Calculated properties

crystal, symmetry, case, functional, remark, result
Sr2Pt3Sn, #166, "La(Sr), substitution level 1/8", HSE06 hybrid DFT, -, density of states within about 0.4 eV of the Fermi level 0.389 states/eV per atom
Sr5InAl8, #166, "In(Sr) (q = 0) (18-fold site), 28-atom host supercell, chemical potentials taken from the elemental phases", DFT (PBEsol), -, defect formation energy 1.23 eV
Hf6In2N, P-3m1, "(0001) surface, 20.4 Å film", vdW-DF3-opt2, -, work function 4.47 eV
Ga3BiSb2Se6Te3, #157, -, r2SCAN+D3(BJ), -, density of states within about 0.4 eV of the Fermi level 0.117 states/eV per atom; energy of mixing from GaSbSe2Te and GaBiSe2Te in the P3m1 structure -0.332 meV/atom
Ni3In, #194, -, HSE06 hybrid DFT, "doubtful: the average over energy may be far from the value at the Fermi level itself, and can even change the other way", spin polarisation near the Fermi level -36.58 %
KPdH, #63, -, vdW-DF2, doubtful, hole mass (harmonic mean over directions) 1.415 m_e
tungsten diselenide, #187, "V(W) (q = 0) (site 2 of 3), 36 atoms per supercell", r2SCAN meta-GGA, "doubtful: the moment doesn't fit the electron count, so bands are partly filled on this k-mesh", net spin moment of the cell 0.615 μB; largest spin moment on one atom 0.085 μB
Zr2PdZn2, P4/mbm, "(100) surface, 10.0 Å film", vdW-DF-C09, doubtful: it includes the strain energy of another functional's geometry, surface energy 2.13 J/m²
Mo2Si3C5, Imm2, -, OFR2, -, density of states within about 0.4 eV of the Fermi level 0.334 states/eV per atom
chalcopyrite zinc silicon arsenide, -, -, SevenNet-l3i5 (machine-learned potential), -, volume 22.3 Å³ per atom
InGaAl2P4, P2221, "Zn substituting for Ga, 1 in 4", HSE06 hybrid DFT, -, computed widest gap near the Fermi level 1.833 eV; computed gap between filled and empty levels 0.000 eV; largest spin moment on one atom 0.120 μB
IrCo4, #87, -, r2SCAN meta-GGA, -, computed band gap 0.00 eV